Computed values

We ran r2SCAN on Ca2YbRuO6 (space group P2_1/c, monoclinic) and found that its net magnetization is 0.00 Bohr magnetons per atom.
When Y2CoSn3 (space group Cm, monoclinic) is calculated with r2SCAN, the net magnetization is 0.00 Bohr magnetons per atom.
We ran r2SCAN on Hf4Co2In5 (space group P2/m, monoclinic) and found that its net magnetization is 0.00 Bohr magnetons per atom.
When CaCuSiO4·H2O (space group P2_1/c, monoclinic) is calculated with r2SCAN, the net magnetization is 0.00 Bohr magnetons per atom.